Rh2O3 (Pbcn): calculated and measured properties

Density: measured: 8.35 g/cm³ (high-pressure orthorhombic, X-ray density); 8.28 g/cm³ (high-pressure orthorhombic, directly measured density) | calculated: HSE06 hybrid DFT 8.452 g/cm³; r2SCAN meta-GGA 8.31 g/cm³